Simulation summary

We ran r2SCAN+rVV10 on a surface Mo atom (bonded to H and 10 Mo, and to C of the adsorbate; level with the adsorbate-free surface's top heavy atom) beside intact adsorbed CH2 on pristine molybdenum (110) substrate (coverage 0.89 per nm²) and found that its Mo–H bond length is 2.03 Å, its shortest Mo–Mo bond is 2.68 Å, its longest Mo-Mo bond distance is 3.22 Å and its d(Mo–C_ads) is 2.18 Å.